HSE06 hybrid DFT gives the hydrogen interstitial in monoclinic HfO2 in P2_1/c, #14 (in its lowest form at each charge) (remark: not checked against measurements) a defect level E(+1/-1) − E_v, hydrostatic strain with ΔV/V₀ = -1.5% of 4.088 eV, a defect level E(+1/-1) − E_v, hydrostatic strain with ΔV/V₀ = +1.5% of 4.039 eV, a CTL (+1/-1) referenced to the valence band edge, +2% in-plane biaxial strain on (001) of 4.000 eV, a Fermi level above E_V at which the stable charge state changes between +1 and -1, at -1% strain under uniaxial stress along [100] of 4.105 eV and a Fermi level above E_V at which the stable charge state changes between +1 and -1, at +1% strain under uniaxial stress along [100] of 4.002 eV. HSE06 on r2SCAN geometries predicts that an O atom (bonded to 1 In, 1 Ga and 1 Zn at 1.83 to 2.30 Å) in InGaZnO4 in a low-density amorphous state at 5.24 g/cm³ (defect-free, quenched sample 5) (remark: such values missed their lab check; a learned potential made the glass) has a ¹⁷O quadrupole coupling constant (C_Q) of 4.54 MHz. dielectric-dependent range-separated hybrid r2SCAN predicts that sulfur atom replacing platinum in a free-standing 1T-PtS2 monolayer (remark: such values missed their lab check) has an acceptor level (0/-) above E_v of 2.89 eV, an acceptor level (0/-) below E_c of 0.28 eV and a vacuum-referenced (0/-1) charge transition level of -4.38 eV. rev-vdW-DF2 predicts that cyclo[C(CH2CH3)CH2CH2CH2CH2] adsorbed on Ru(10-15) has a shortest C–Ru bond length between adsorbate and surface of 2.14 Å, a shortest H–Ru bond length between adsorbate and surface of 1.83 Å, a longest carbon-carbon bond length in the adsorbate of 1.54 Å and a d(C–H) in the adsorbate of 1.23 Å. optB88-vdW//r2SCAN+rVV10 predicts that bis(tert-butylimido)bis(dimethylamido)molybdenum adsorbed on pristine Cu(111) (1.48 nm² cell) (remark: not checked against measurements) has a molecular adsorption energy (negative if bound) of -1.43 eV. r2SCAN+rVV10 gives the band of the symmetric N-H stretch of weakly hydrogen-bonded NH2 bonded to Al (6 modes per cell) on AlN(0001) with NH3 on one quarter of the topmost Al atoms and NH2 on all the others (1.0 nm² cell) (remark: the slab has an unscreened polarization field) a min. harmonic freq. in the band of 3477 cm⁻¹ and a harmonic frequency ω of the band's highest-frequency mode of 3488 cm⁻¹. PBEsol on r2SCAN+rVV10 geometries gives rutile TiO2 ((111) film at +2% biaxial strain, space group C2, the ideal rutile cell's axes a ≤ b) (remark: this method missed its lab check; functionals give different space groups) an ion-clamped dielectric constant in the a direction of 7.00, a high-frequency dielectric constant along b of 7.00 and an electronic (ion-clamped) permittivity along c of 8.70. LDA on r2SCAN+rVV10 geometries gives a parallel-plate capacitor of wurtzite-type Al0.67Sc0.33N(0001) with both Pt(111) plates grounded (6 cation planes thick, ordered alloy with zigzag chains of the rarer cation, fcc Pt strained to fit the film, abrupt single-domain model) (remark: not checked against measurements; the film is so thin that its interfaces distort its middle) an out-of-plane electric field E_z inside the film (negative if antiparallel to P) of 1.4 MV/cm. PBE0-D3(BJ) predicts that the gas-phase reaction TeH(NiPr2) → Te + HNiPr2 (remark: not checked against measurements; spin-orbit coupling is treated only roughly) has a ΔH(298 K) of reaction of 51.2 kJ mol⁻¹ and a reaction entropy ΔS_r (298 K, 1 bar) of 133 J/(mol K). r2SCAN-D4//ωB97X-D3(BJ) predicts that gaseous PdBr2 (name: palladium dibromide) (remark: not checked against measurements) has a vertical IE of 9.33 eV, an adiabatic ionization energy (AIE) including structural rearrangement of the cation of 9.57 eV, an EA (vertical) of 2.78 eV, an adiabatic electron affinity (EA_a) of 3.88 eV and a VDE of the anion of 3.84 eV. r2SCAN+rVV10//rev-vdW-DF2 gives surface-bound MoO2 on silicon-terminated tetragonal MoSi2(112) (remark: the same calculation in rev-vdW-DF2 missed its lab check) an adsorption energy (negative values indicate binding) of -6.49 eV and a formation energy relative to Mo(s), H2O(g) and H2(g) of -2.05 eV. ωB97X-D3(BJ) gives gaseous BeBr⁻ (singlet, anion of: beryllium monobromide) a zero-point vibrational energy of 0.026 eV and an ω_e of 420 cm⁻¹. DFT (PBEsol) predicts that Lu-substituted polar orthorhombic Hf0.5Zr0.5O2 with Lu on 6.25% of cation sites and 1.56% of the O sites vacant to compensate it ((001) film at +2% biaxial strain, one quasi-random Hf15Zr15Lu2O63 cell, single domain, axis 1 the long one and 3 along the polarization as counted from fluorite) (remark: not checked against measurements) has a piezoelectric charge constant d33,f of a clamped film, perpendicular to the film plane of -5.52 pm/V. r2SCAN-D4//ωB97X-D3(BJ) predicts that the gas-phase dissociative ionization e⁻ + TaCl3(OH) → TaCl3 + OH⁺ + 2 e⁻ (remark: not checked against measurements; a ground state's spin is unsure) has a thermodynamic threshold (T = 0 K) of 17.88 eV. rev-vdW-DF2 predicts that loss of one H atom from adsorbed N(CH3)2 to the surface, forming CH3NCH2* and H*, on Si-terminated TaSi2(10-12) (remark: not checked against measurements) has a ΔE_r (each adsorbed species calculated separately) of 0.21 eV. r2SCAN+rVV10 gives the band of the rock of CH3 bonded to Si (mixed with the antisymmetric Si-C stretch of CH3 bonded to Si; the 4th highest in wavenumber of 4 such; one mode per cell) at the reacting site after the step N-H* + SiMe3(NMe2) → N-SiMe2(NMe2)* + CH4 on β-Si3N4(0001) with 6.0 NH2/nm² and 6.0 NH/nm² (1.5 nm² cell) (remark: not checked against measurements; the product may have lower forms) an infrared intensity I_⊥ (per cell, field perpendicular to the surface plane) of 0.1 km/mol. scalar-relativistic r2SCAN gives the Ge–Hg pair (neutral atoms, isolated) (lowest electronic state found, spin-unrestricted) a net number of unpaired electrons at 0.9 Å of 0.00, a net number of unpaired electrons at 1 Å of 2, a net number of unpaired electrons at 1.1 Å of 2, a net number of unpaired electrons at 1.2 Å of 2, a net number of unpaired electrons at 1.3 Å of 2 and a net number of unpaired electrons at 1.4 Å of 2. RPBE//r2SCAN+rVV10 predicts that the reaction O-H* + SiMe2(NMe2)2 → O-SiMe2(NMe2)* + HNMe2 (first ligand exchange) on amorphous SiO2 with 4.1 OH per nm² (1.45 nm² cell) (remark: not checked against measurements; one patch of a glass that a learned potential made; other bonds change too) has an energy of reaction between isolated reactants and isolated products of -0.36 eV, a product-complex energy relative to the separated reactants (products adsorbed, not yet desorbed) of 0.09 eV and an E_des (product) of -0.44 eV. rev-vdW-DF2//r2SCAN+rVV10 predicts that the reaction WCl5 → WCl4* + Cl* at a full inhibitor layer of (dimethylamino)trimethylsilane (bound by SiMe3(NMe2) → SiC5H14N* + ½ H2; 2.0 per nm²), less one molecule per cell, on bare W(110) (1.48 nm² cell) (remark: not checked against measurements; from a constrained structure, not a true saddle) has a transition-state energy relative to the separated reactants of -6.05 eV and a reaction barrier from the adsorbed state of 0.19 eV. PBE0-D3(BJ)/SMD//B3LYP-D4 with no outer waters and a literature proton hydration energy gives the acid dissociation [CrO2F(OH)] ⇌ [CrO3F]⁻ + H⁺ in water (remark: the same calculation in ωB97M-V/SMD missed its lab check; the method's mean absolute error on like measurements is 4.1 log units) an acid dissociation constant (pKa) at 25 °C of -6.8. HISS predicts that a Si dangling bond (backed by two O and one Si) with added F near the interface of SiO2 on Si0.75Ge0.25(110) strained to Si (1.4 Å into the amorphous SiO2 from interface 1) (remark: one site in one model; shallow levels aren't counted; a lower structure may be missing) has a stable charge state q for E_F anywhere in the Si0.75Ge0.25 band gap of 0.00 e. HSE06+rVV10 on r2SCAN+rVV10 geometries gives Ag adatom on a free-standing h-BN monolayer with a 21.8° 5-7 grain boundary with B-B bonds (where it lands from above, in a periodic sheet of 96 atoms) (remark: the cell has a second, opposite boundary) an E_HOMO − E_vac (atom side) of -4.42 eV and an energy of the lowest unoccupied state referenced to the atom-side vacuum level of -3.16 eV. r2SCAN+rVV10 predicts that an S atom (bonded to O and Cl, and to Al of the surface) of intact adsorbed SOCl2 on pristine RuAl(110) (coverage 1.00 per nm²) (remark: partly dissociated, with a bond stretched by over 18%; at best metastable, as a reacted form is lower) has a S–O bond length of 1.54 Å, a S–Cl bond length of 2.42 Å, a d(S–Al_surf) of 2.57 Å and a height h above the top non-H atom of the adsorbate-free slab of 2.5 Å. r2SCAN+rVV10 predicts that polar orthorhombic (Pca21) HfO2 with Al on 6.25% of the cation sites, compensating vacancies on 1.56% of the O sites and uncompensated vacancies on 3.12% of the O sites (stress-free, one quasi-random Hf30Al2O61 cell) (remark: not checked against measurements) has a Hill-averaged bulk modulus of 219 GPa and a shear modulus (Voigt–Reuss–Hill average) of 104 GPa.